Calculated properties

rhombohedral B13C2, bromine substitutional on boron (Br_B) (next to 2 C), 1 out of 26 by DFT-PBEsol -> D(E) averaged from about 0.4 eV below to about 0.4 eV above EF 0.178 states/eV per atom
W13Cr3 [Amm2], hafnium substitutional on tungsten (Hf_W) (site 2 of 7), 1 out of 26 by r2SCAN+rVV10 -> D(E) averaged from about 0.4 eV below to about 0.4 eV above EF 0.464 states/eV per atom
CaLa2Ru [C2/m], neutral hydrogen interstitial (H_i), calculated in a cell of 24 atoms by hybrid DFT (HSE06) -> D(E) averaged from about 0.4 eV below to about 0.4 eV above EF 0.589 states/eV per atom
Hf6ZrN7 [C2/m], neutral hydrogen interstitial (H_i), calculated in a cell of 42 atoms by hybrid DFT (HSE06) -> D(E) averaged from about 0.4 eV below to about 0.4 eV above EF 0.255 states/eV per atom
Nb5WC3 [P3m1], vanadium substitutional on tungsten, 1 out of 4 by DFT (r2SCAN) -> D(E) averaged from about 0.4 eV below to about 0.4 eV above EF 0.400 states/eV per atom
CaCo2SiGe [I4mm], zinc substitutional on silicon (Zn_Si), 1 out of 5 by SCAN+rVV10 -> D(E) averaged from about 0.4 eV below to about 0.4 eV above EF 0.464 states/eV per atom
LaPtCu4 [F-43m], neutral La vacancy, 24-atom cell by r2SCAN+SOC -> D(E) averaged from about 0.4 eV below to about 0.4 eV above EF 0.397 states/eV per atom
Ru (ruthenium), substitutional iridium dopant (Ir_Ru), 1 out of 36 by DFT (r2SCAN) -> D(E) averaged from about 0.4 eV below to about 0.4 eV above EF 0.757 states/eV per atom
MoSi2-type Au2Al [I4/mmm], Mn substituting for Al, 1 in 9 by HSEsol -> D(E) averaged from about 0.4 eV below to about 0.4 eV above EF 0.206 states/eV per atom, spin polarization P close to the Fermi level 2.30 %, net spin magnetic moment per cell 4.334 μ_B, maximum spin magnetic moment on a single atom 4.399 μ_B
Ru4IrNiAl6 [P4mm] by DFT (r2SCAN) -> D(E) averaged from about 0.4 eV below to about 0.4 eV above EF 0.504 states/eV per atom
MgNbGa2 [P4/mmm], neutral niobium vacancy defect (v_Nb), calculated in a cell of 32 atoms by DFT-PBEsol -> D(E) averaged from about 0.4 eV below to about 0.4 eV above EF 0.418 states/eV per atom
LaCo [R-3m] by DFT (r2SCAN) -> D(E) averaged from about 0.4 eV below to about 0.4 eV above EF 1.466 states/eV per atom
SrHg2InBi [C2/m] by LDA (VWN) -> D(E) averaged from about 0.4 eV below to about 0.4 eV above EF 0.317 states/eV per atom
CaZn4Si3 [P4/mmm], arsenic substitutional on silicon (As_Si) (5-fold site), 8.33% As substitution by HSE12s -> D(E) averaged from about 0.4 eV below to about 0.4 eV above EF 0.143 states/eV per atom
VIr3 [Pm-3m], Li substituting for V, 1 in 8 by DFT (r2SCAN) -> D(E) averaged from about 0.4 eV below to about 0.4 eV above EF 0.599 states/eV per atom
Ni2Ge (dinickel germanide) [P-62m], arsenic substitutional on germanium (As_Ge) (site 1 of 2), 1 out of 9 by DFT-PBEsol -> D(E) averaged from about 0.4 eV below to about 0.4 eV above EF 0.420 states/eV per atom